DFT results

compound; symmetry; method; formation enthalpy [eV/atom]
SnNi2; Fd-3m; SevenNet-0 (machine-learned potential); -0.05
InCaGeH; P3m1; PBEsol; -0.35